* uncovered (111) face of iridium, surface Ir atom (bonded to 9 Ir, and to N of the adsorbate; 0.2 Å above the adsorbate-free surface's top heavy atom) beside reacted N2O (split into N2 (on Ir) and O (on Ir)), adsorbed at an areal density of 0.98/nm²: r²SCAN ΔSCF on r²SCAN+rVV10 geometries (remark: other products may be lower) Ir 4f7/2 binding energy (referenced to the Fermi level, calibrated to one measured line) 60.89 eV, Ir 4f7/2 CLS relative to the substrate component 0.08 eV, initial-state Ir 4f7/2 chemical shift referenced to the substrate signal -0.11 eV, final-state (screening) contribution to the Ir 4f7/2 binding energy shift from the substrate line 0.19 eV